Computed values

When the etch reaction CoCl2(s) + H(Me2amd)(g) → CoCl(Me2amd)(g) + HCl(g) (Me2amd = N,N'-dimethylacetamidinate) of solid CoCl₂ [R-3m] is calculated with HSE06-D3(BJ)//r2SCAN+rVV10 (remark: only r2SCAN+rVV10 has a lab check's verdict), the energy change of the overall reaction per etched atom is 2.47 eV.
We ran ωB97M-V//r2SCAN+rVV10 on the reaction Al* + 3 HCl(g) + 2 CO(g) → Al vacancy holding 3 H + AlCl3(CO)2(g) at a top Al atom (originally bonded to 3 O) on clean a-Al₂O₃ (cell area 1.11 nm²) (remark: not checked against measurements; one patch of a glass that a learned potential made) and found that its energy change of the overall reaction per etched atom is -2.65 eV.